Simulation summary

[r2SCAN] lead thiosilicate (P21/c): C44 = 12.3 GPa, C55 = 15.1 GPa, C66 = 10.7 GPa, C15 = -5.3 GPa, C25 = 2.2 GPa, C35 = 9.0 GPa
[r2SCAN] SrGa2 (P6/mmm): C11 = 119 GPa, C12 = 28.2 GPa, C13 = 16.5 GPa, C33 = 79.8 GPa, C44 = 29.0 GPa
[r2SCAN] Ag2Al2TeS3 (C2): C11 = 82.2 GPa, C12 = 49.3 GPa, C13 = 45.7 GPa, C22 = 75.1 GPa, C23 = 51.3 GPa, C33 = 90.6 GPa
[r2SCAN] double perovskite Sr2NdBiO6: C46 = 6.3 GPa
[r2SCAN] NbNi4B2 (Cmmm): C44 = 152 GPa, C55 = 200 GPa, C66 = 151 GPa
[r2SCAN] Pt2Ge5 (C2/c): C44 = 63.2 GPa, C55 = 50.8 GPa, C66 = 35.8 GPa, C15 = 20.6 GPa, C25 = 0.0 GPa, C35 = -16.3 GPa
[r2SCAN] HoMn6Sn6 (P6/mmm): C11 = 121 GPa, C12 = 22.7 GPa, C13 = 33.7 GPa, C33 = 173 GPa, C44 = 46.5 GPa
[r2SCAN] YTi2TaO8 (C2/m): C46 = -0.2 GPa
[r2SCAN] thermessaite (K2Al(SO4)F3): C44 = 17.1 GPa, C55 = 18.6 GPa, C66 = 18.8 GPa
[r2SCAN] Ru5ZnAl6 (Immm): C11 = 367 GPa, C12 = 118 GPa, C13 = 110 GPa, C22 = 303 GPa, C23 = 152 GPa, C33 = 351 GPa
[r2SCAN] MgPd4Au (Cmmm): C44 = 77.6 GPa, C55 = 75.3 GPa, C66 = 77.2 GPa
[r2SCAN] dysprosium oxymolybdate (C2/c): C44 = 55.3 GPa, C55 = 69.9 GPa, C66 = 39.4 GPa, C15 = 22.1 GPa, C25 = 4.1 GPa, C35 = 7.0 GPa
[r2SCAN] Lu2Hf2O7 (C2/m): C44 = 13.5 GPa, C55 = 52.7 GPa, C66 = 45.2 GPa, C15 = -17.4 GPa, C25 = 30.9 GPa, C35 = 2.0 GPa
[r2SCAN] Pd9Ga2Bi (P4/mmm): C11 = 194 GPa, C12 = 147 GPa, C13 = 148 GPa, C33 = 198 GPa, C44 = 64.6 GPa, C66 = 61.0 GPa
[r2SCAN] Fe2Rh2Pt5 (Fmmm): C44 = 120 GPa, C55 = 136 GPa, C66 = 123 GPa
[r²SCAN+U] CaCo3V4O12 (P1): C11 = 363 GPa, C12 = 143 GPa, C13 = 144 GPa, C22 = 345 GPa, C23 = 138 GPa, C33 = 347 GPa
[r²SCAN+rVV10] Y4ZnTe3 (Cmmm): C11 = 107 GPa, C12 = 20.3 GPa, C13 = 65.7 GPa, C22 = 140 GPa, C23 = 17.2 GPa, C33 = 106 GPa
[r2SCAN] Y3Cu4Sn2Si2 (Immm): C11 = 197 GPa, C12 = 61.5 GPa, C13 = 58.6 GPa, C22 = 177 GPa, C23 = 52.4 GPa, C33 = 192 GPa
[r2SCAN] zirconium silicon selenide (P4/nmm): C11 = 243 GPa, C12 = 57.5 GPa, C13 = 63.6 GPa, C33 = 49.0 GPa, C44 = 74.2 GPa, C66 = 118 GPa
[r2SCAN] Ca2Zn (C2/m): C44 = 12.9 GPa, C55 = 12.7 GPa, C66 = 19.1 GPa, C15 = -0.3 GPa, C25 = 1.6 GPa, C35 = 5.9 GPa
[r²SCAN+U] Sr(VO)2(PO4)2 (Fdd2): C11 = 143 GPa, C12 = 62.1 GPa, C13 = 102 GPa, C22 = 237 GPa, C23 = 75.2 GPa, C33 = 233 GPa
[r2SCAN] Ca3Al2Ge4 (C2/m): C46 = 1.3 GPa
[r2SCAN] CaZn3Si (Imma): C11 = 133 GPa, C12 = 25.7 GPa, C13 = 37.9 GPa, C22 = 136 GPa, C23 = 47.5 GPa, C33 = 128 GPa
[r2SCAN] AgCuZrSe3 (P21/m): C46 = 7.2 GPa